{"formula": "Ba2CaCuGa2F14", "sg": "C2/c", "xc": "r²SCAN+U", "Ba 5p electron count per atom (filled states)": 5.9, "occupied Ba 5p band centre relative to the VBM [eV]": -9.42, "Cu 3d electron count per atom (filled states)": 9.1, "occupied Cu 3d band centre relative to the VBM [eV]": -2.38, "Ga 4s electron count per atom (filled states)": 0.4, "occupied Ga 4s band centre relative to the VBM [eV]": -5.85}